Calculated properties

| Crystal | Symmetry | System | Functional | Remark | Maximum zone-center phonon frequency (no LO-TO splitting) [cm^-1] |
|---|---|---|---|---|---|
| Ti4CO | P2/m, #10 | - | r²SCAN | without LO-TO splitting | 645 |
| NbBrCl | P3m1 | - | r²SCAN+D3(BJ) | doubtful: the cells may be in different spin or electronic states, so their differences needn't come from the stated change; without LO-TO splitting | 306 |
| Ir3Ga2Al | P4/mmm | +0.75% biaxial strain in the (001) plane | SevenNet-0 (machine-learned potential) | without LO-TO splitting | 321 |
| Na2TiTeO6 | R3 | -2.4% biaxial strain in the (0001) plane, other dimensions held | r²SCAN | without LO-TO splitting | 734 |
| Al4RhCaSi2 | P4/mmm, #123 | - | r²SCAN | without LO-TO splitting | 447 |
| Ga6P3AsSb2 | P3m1, #156 | - | PET-OMAD-S (machine-learned potential) | without LO-TO splitting | 356 |
| NiTlF6 | R-3, #148 | - | r²SCAN | without LO-TO splitting | 532 |
| CdZn4SSe4 | R3m | - | Stillinger-Weber (force field) | without LO-TO splitting | 430 |
| Mo2Ti2S5Se3 | P3m1, #156 | - | GFN1-xTB (tight binding) | doubtful: it relaxed to a cell whose proportions differ from the given one's by over 8%; without LO-TO splitting | 382 |
| SnAgZr4C2 | P-6m2, #187 | - | GGA-PBEsol | without LO-TO splitting | 569 |
| Ag2InYSr2Se6 | Cm, #8 | - | SevenNet-l3i5 (machine-learned potential) | without LO-TO splitting | 185 |
| AlLa2Ge | Amm2, #38 | - | MACE-MPA-0 (machine-learned potential) | without LO-TO splitting | 235 |
| Al2PtNb | P4/mmm, #123 | +0.75% uniaxial strain along [001] | GGA-PBEsol | without LO-TO splitting | 341 |
| Ni4AlCa | F-43m, #216 | on the lattice of CaMgNi4 | r²SCAN | without LO-TO splitting | 297 |
| In3Al3NP5 | P3m1 | at 4.5 GPa | r²SCAN | without LO-TO splitting | 548 |
| AlGa2BAs4 | R3m, #160 | - | r²SCAN | without LO-TO splitting | 640 |
| MgHg3S3Te | Pmn21 | - | HSE | without LO-TO splitting | 334 |
| Li6S2Se | I4/mmm, #139 | -0.75% biaxial strain in the (001) plane | r²SCAN | without LO-TO splitting | 487 |
| Ru2HfB2 | I4/mmm, #139 | - | BEEF-vdW | without LO-TO splitting | 565 |
| MoSi2-type AlAu2 | - | +1% biaxial strain in the (001) plane | EAM (force field) | without LO-TO splitting | 229 |
| TlMgAs | P4/nmm, #129 | - | GGA-PBEsol | without LO-TO splitting | 260 |
| Pd4GeSi | P4/mmm, #123 | - | HSE | without LO-TO splitting | 360 |
| HfScN | P-6m2, #187 | - | HSE | without LO-TO splitting | 555 |
| YMg2Sr | Fm-3m, #225 | - | DFT-LDA | without LO-TO splitting | 204 |